DFT results

Q: What does HSE06 give for Ag3Au2In5Se10 (Cm, No. 8)?
A: The calculated VBM–CBM gap is 1.4 eV.

Task: estimate the HSE06 result for Cs2InSnBr6 (P4/mmm, No. 123).
Answer: calculated VBM–CBM gap 0.0 eV